monoclinic BeCu2GeTe2Se2 [No. 5] was studied in r2SCAN, where its volume equals 22.9 Å³ per atom.
Within SCAN+rVV10, LiHfNO [Pmmn] is found to have a volume of 10.4 Å³ per atom.
Within HSE06, trigonal NbWS2Te2 [No. 156] (remark: doubtful: it includes the strain energy of another functional's geometry) is found to have a formation energy of -0.61 eV per atom.
hexagonal NbNi2Al [No. 194] was studied in OFR2, where its formation energy equals -0.47 eV per atom.
Within r2SCAN, tetragonal W2Au3Zn [No. 123] is found to have a formation energy of 0.29 eV per atom.
orthorhombic Sn3ZnO4 [No. 38] was studied in LAK (remark: doubtful: it includes the strain energy of another functional's geometry), where its formation energy equals -1.41 eV per atom.
Within PBEsol, orthorhombic Sr2Cu2Zn [No. 71] is found to have a density of states within about 0.2 eV of the Fermi level of 0.516 states/eV per atom, a shear modulus (Hill average) of 16.85 GPa, a Young's modulus (Hill average) of 43.35 GPa, a Drude plasma energy (mean over directions) of 4.059 eV, a resistivity times mean free path, ρλ (mean over directions) of 17.37 10⁻¹⁶ Ω m² and a Poisson's ratio (Hill average) of 0.286.
monoclinic dicalcium diphosphate [No. 12] was studied in PBEsol, where its hole mass (harmonic mean over directions) equals 2.480 m_e, its shear modulus (Hill average) equals 44.94 GPa, its Young's modulus (Hill average) equals 116.7 GPa, its Poisson's ratio (Hill average) equals 0.298 and its longitudinal speed of sound in a polycrystal equals 7.277 km/s.
Within PBEsol, cubic HfTaF6 [No. 225] (remark: doubtful: a missing or small moment may come from starting with too little spin, or none; without LO-TO splitting) is found to have a highest zone-center phonon frequency of 542 cm⁻¹.
tetragonal TiIrRhIn [No. 119] (+0.5% isotropic strain within the (001) plane) was studied in LDA, where its density of states within about 0.2 eV of the Fermi level equals 0.300 states/eV per atom, its mean Fermi velocity equals 6.215 10⁵ m/s, its energy relative to the unstrained cell equals 0.516 meV/atom and its mean in-plane stress, positive in tension equals 1.359 GPa.
Within PBEsol, orthorhombic ScInAuAl [No. 47] (remark: without LO-TO splitting) is found to have a highest zone-center phonon frequency of 284 cm⁻¹.
In5AlP4Bi2 [P3m1] was studied in HSE06 (remark: doubtful: it includes the strain energy of another functional's geometry), where its formation energy equals -0.18 eV per atom.
Within HSE06, monoclinic Nb6AlIn2C3 [No. 8] is found to have a computed band gap of 0.00 eV.
CaPbHf2O6 [Imm2] was studied in LDA, where its formation energy equals -3.36 eV per atom.
Within PBEsol, orthorhombic LuPd [No. 63] (remark: without LO-TO splitting) is found to have a highest zone-center phonon frequency of 159 cm⁻¹.
tetragonal Mg2HfZr7Zn2 [No. 107] was studied in r2SCAN+SOC, where its volume equals 21.7 Å³ per atom.
Within GFN1-xTB (tight binding), laitakarite (Bi4Se3) [No. 166] (+3% isotropic strain within the (0001) plane) is found to have an energy relative to the unstrained cell of 10.46 meV/atom and a mean in-plane stress, positive in tension of 2.054 GPa.
La2Sc2InN5 [R3m] (on the lattice of Y2Sc2InN5) was studied in HISS, where its computed band gap equals 1.36 eV.
orthorhombic ordered CdSe0.25Te0.75 [No. 65] (constrained to the Ca4SeTe3 lattice) was studied in r2SCAN+SOC, where its density of states within about 0.2 eV of the Fermi level equals 0.406 states/eV per atom.
hexagonal LaZnSi [No. 187] ((0001) biaxial strain, ε∥ = +3%, ε⊥ = 0) was studied in r2SCAN, where its mean distance to the nearest neighbour equals 2.782 Å, its shortest distance from La to its first shell of neighbours equals 3.340 Å and its longest distance from La to its first shell of neighbours equals 3.340 Å.
trigonal Cs2CoS2F [No. 164] (+1.5% strain applied along the [0001] axis) was studied in HSE06, where its volume equals 22.3 Å³ per atom.
Within r2SCAN, cubic IrPSe [No. 198] is found to have a lowest optical phonon at the zone centre (negative if imaginary) of 129.6 cm⁻¹.
Within PET-OMat-S (machine-learned potential), tetragonal RhCu2Zn4 [No. 139] is found to have a formation energy of -0.21 eV per atom.
dolomite-type BaB2SnO6 was studied in PBEsol, where its lowest optical phonon at the zone centre (negative if imaginary) equals 89.58 cm⁻¹.
cubic Y6InBiO2 [No. 225] (uniaxial [110] strain of +1%, laterally clamped) was studied in AM05, where its density of states within about 0.2 eV of the Fermi level equals 0.926 states/eV per atom.
1T-titanium disulphide (under +3.38% shear between [11-20] and [1-100]) was studied in HSE06+D3(BJ), where its lowest optical phonon at the zone centre (negative if imaginary) equals 140.6 cm⁻¹.
FeIr3 [P4/mmm] (+2.25% biaxial strain in the (001) plane) was studied in HSE06, where its density of states within about 0.4 eV of the Fermi level equals 0.711 states/eV per atom, its highest zone-centre vibration of the computed cell equals 212.9 cm⁻¹, its largest spin moment on one atom equals 3.689 μB, its energy relative to the unstrained cell equals 17.43 meV/atom and its mean in-plane stress, positive in tension equals 8.960 GPa.
hexagonal BaAgSi [No. 194] was studied in AM05, where its volume equals 27.0 Å³ per atom.
Within r2SCAN, Lu3AgO6 [P2/m] (remark: without LO-TO splitting) is found to have a highest zone-center phonon frequency of 681 cm⁻¹.
Within r2SCAN, CrB-type HfAl [Cmcm] is found to have a volume of 18.8 Å³ per atom.
Within PBEsol, orthorhombic Ca2Ni4B4ON [No. 65] is found to have a density of states within about 0.4 eV of the Fermi level of 0.389 states/eV per atom, a shear modulus (Hill average) of 87.83 GPa, a Young's modulus (Hill average) of 227.1 GPa, a Poisson's ratio (Hill average) of 0.293, a longitudinal speed of sound in a polycrystal of 7.580 km/s and a transverse speed of sound in a polycrystal of 4.103 km/s.
Within PBEsol, tetragonal Ti2NbIr [No. 131] (remark: without LO-TO splitting) is found to have a highest zone-center phonon frequency of 325 cm⁻¹.